Simulation summary

| Crystal | Symmetry | System | Functional | Result |
|---|---|---|---|---|
| 1T-MnLi2O2 | - | under uniaxial strain of +0.5% in the [0001] direction | PBE+U | net spin moment 1.0 μ_B/atom |
| Ga3Sc4BN8 | Pm | - | GGA-PBE | ΔEf -1.0 eV atom⁻¹ |